DFT results

an unsupported 5-cation-layer HfO$_{2}$ (101) slab cleaved from the tetragonal P42/nmc phase (indexed on a 3.6 × 3.6 × 5.2 Å cell, with 4 HF taken up on each face per 45 Å² cell) was studied in one-shot HSE06 on r2SCAN+rVV10 orbitals and geometries (remark: not checked against measurements; it may have no barrier to the lower form; sensitive to the arrangement of H; only metastable), where its ionization potential change ΔI compared with the bare slab (bulk valence band top to vacuum level, both faces averaged) equals -1.04 eV.